First-principles data

A Ti atom (bonded to 4 O) of gaseous tetraethoxotitanium (Ti(OEt)4) (molecule in isolation) was studied in r2SCAN ΔSCF on r2SCAN+rVV10 geometries (remark: less sure for a transition metal in a compound), where its EB(Ti 2p3/2) − EB(Ti 2p3/2 of Ti bonded to 4 Cl in gas-phase TiCl₄) equals -2.51 eV, its initial-state part of BE(Ti 2p3/2) − BE(2p3/2 of Ti bonded to 4 Cl in TiCl₄ gas) equals -2.65 eV and its screening contribution to the Ti 2p3/2 binding energy shift with respect to Ti bound to 4 Cl atoms in gaseous TiCl₄ equals 0.14 eV.

Ir(111) with Ge in a quarter of its top layer was studied in r2SCAN+rVV10 (remark: the added element's arrangement is assumed), where its E_vac − EF equals 5.2 eV.

Rh₂LaP₂ [P4/nmm, No. 129] (r²SCAN geometry) was studied in LAK, where its average Fermi velocity equals 4.34 ×10⁵ m/s.

Within DFT (LDA), polar Pca2₁ ZrO₂ containing La on 6.25% of cation sites together with compensating O-site vacancies on 1.56% of O sites (biaxially strained (0%) (001) film, one Zr₃₀La₂O₆₃ special quasi-random supercell, monodomain state, direction 1 the long axis and direction 3 the polar axis, with P measured from fluorite) (remark: not checked against measurements) is found to have an elastic stiffness constant C11 of 366 GPa, an elastic stiffness constant C22 of 361 GPa, an elastic stiffness constant C33 of 353 GPa, an elastic stiffness constant C23 of 128 GPa, an elastic stiffness constant C13 of 125 GPa and an elastic stiffness constant C12 of 152 GPa.

Within ωB97M-V//r2SCAN+rVV10, the reaction [C2H3O2]* + HfCp(NMe2)3 → NMe2* + [C2H3O2]Hf(C5H5)(NMe2)2 (HfCp(NMe2)3 = (cyclopentadienyl)tris(dimethylamido)hafnium) at a full inhibitor layer of acetic acid (bound by AcOH + NH2* → C2H3O2* + NH3; 4.3 per nm²), less one molecule per cell, on amorphous Si₃N₄ with 4.3 NH₂ and 4.3 NH per 100 Å² of surface (1.16 nm² supercell) (remark: not checked against measurements; its edge-sharing tetrahedra may be unusually reactive; one patch of a glass that a learned potential made; the slab has a lower form) is found to have a reaction energy to the adsorbed products, relative to the separated reactants of -0.94 eV.

Within ωB97M-V/C-PCM//B3LYP-D4, Sn–O bond cleavage in Sn(OH)₃-OSn(OH)₃ (a cluster model of SnO₂) by H₂O₂ in aqueous solution with the reagent's O–O bond left intact (extra explicit waters: 3, etchant: 1 M, path: new group binds to the metal first) (remark: this method missed its lab check; the metal has fewer neighbors than in many solids, so may react far more easily than its film; the metal may hold too few waters; ωB97M-V's barriers on metals are below measured ones; forms with a further bridge, which can be much lower, were left out) is found to have an overall free-energy barrier ΔG‡ (25 °C, largest climb from the reactants or any earlier minimum) of 57.6 kJ mol⁻¹ and a log10(k_Eyring/s⁻¹) per bond at 25 °C with 1 mol/L etchant of 2.7.

Ge (Fd-3m) with In on 3.12% of the Ge sites (1.4×10²¹ cm⁻³) (periodic array of neutral dopants, at the undoped r2SCAN lattice, no spin-orbit coupling, conduction band edge taken at L) was studied in DFT (r2SCAN) (remark: not checked against measurements; the band edge that is followed isn't the host's outermost in this method), where its theoretical EC − EV of the undoped host equals 0.448 eV.

Within DFT (LDA), a parallel bilayer of SnS2 sliding from AbC AbC to AbC BcA stacking (sites labeled bottom to top, uppercase for anions and lowercase for cations) (remark: not checked against measurements) is found to have a fixed lattice constant (a = a_monolayer) of 3.619 Å, a sliding barrier (out of AbC AbC stacking) of 31.00 meV per unit cell, a sliding barrier per area (out of AbC AbC stacking) of 2.733 meV/Å², a sliding barrier (out of AbC BcA stacking) of 9.50 meV per unit cell and a peak interlayer shear stress (out of AbC AbC stacking) of 565 MPa.

MoCl5 adsorbed on a full inhibitor layer of aniline (bound by aniline + OH* → C6H6N* + H2O; 2.3 per nm²) on monoclinic ZrO₂(-111), hydroxylated (4.5 bridging OH per nm²) (1.33 nm² supercell) was studied in r2SCAN+rVV10, where its closest approach of the molecule's Cl to any surface Zr atom equals 2.64 Å, its shortest Mo–N distance between the molecule and an inhibitor (Mo in the molecule, N in the inhibitor) equals 2.17 Å, its z-position of the precursor Mo relative to the top heavy atom of the undisturbed layer equals -0.5 Å and its net molecular charge in the adsorbed state (Bader partitioning) equals -1.01 e.

Ni substituting for Ti at the (011) twin boundary in C54 TiSi₂ (0.88 solute atoms per square nanometre, a-axis shortest, c-axis longest) was studied in DFT (r2SCAN), where its minimum Ni-Si internuclear distance equals 2.48 Å, its Bader charge of the Ni solute equals -0.08 e and its GB expansion along the plane normal, referenced to the clean GB equals -0.01 Å.

Within ωB97M-V//ωB97X-D3(BJ), the gas-phase ligand exchange Hf(CH3O)4 + AlH3 → HfH(CH3O)3 + AlH2(CH3O) (remark: not checked against measurements) is found to have a TS enthalpy at 298 K relative to separated reactants (singlet pathway, step 2 of 2) of -81.5 kJ mol⁻¹.

Within r2SCAN-D4//PBE0-D3(BJ), the gas-phase reaction [Sc(SiMe3)3]2 → 2 Sc(SiMe3)3 (remark: not checked against measurements) is found to have a dissociation enthalpy at 298 K of 364.2 kJ mol⁻¹.

a single F-for-O substitution in an amorphous oxide with cation composition In:Ga:Zn = 2:2:1 (EF at CBM, vs. ½F₂ and ½O₂, original O-site coordination: 1 Zn (1.91 Å) + 3 In (2.14, 2.18, 2.25 Å)) was studied in DD-PBE0 (remark: a learned potential made the glass; not checked against measurements; one site in one model), where its formation energy of the defect in the +1 charge state equals -0.90 eV.

Within RPBE//r2SCAN+rVV10, the reaction Ru(tmm)(CO)3 → Ru(tmm)(CO)2* + CO* (with further changes of bonds; Ru(tmm)(CO)3 = tricarbonyl(trimethylenemethane)ruthenium) on clean NiSi(010) facet (space group No. 62 in the Pnma setting, shortest lattice vector b) (1.13 nm² supercell) (remark: r2SCAN+rVV10 missed its lab check on barriers; a lower, reacted state exists; the adsorbed molecule has a nearly broken bond; the slab has a lower form) is found to have an activation energy Ea referenced to the adsorbed state of 0.62 eV.

initially bare Si(100), with buckled dimers (p(2×2)), after adsorbing 3.4 Br per nm² (1.18 nm² cell) was studied in rev-vdW-DF2//r2SCAN+rVV10 (remark: r2SCAN+rVV10 missed its lab check on level shifts), where its vacuum level offset between the modified and unmodified surfaces (modified minus unmodified), referenced to the bulk-like region of the slab equals 0.32 eV.

2H-stacked WS₂ (P63/mmc) in which tantalum substitutes for 4.17% of the tungsten atoms (impurity density 7.7×10²⁰ cm⁻³) (bulk layered host at its undoped r2SCAN+rVV10 lattice constants, regularly spaced neutral dopants, without spin-orbit effects) was studied in HSE06 on r2SCAN+rVV10 geometries (remark: not checked against measurements), where its Fermi level position below the valence band maximum equals 0.443 eV and its εc − εF equals 1.932 eV.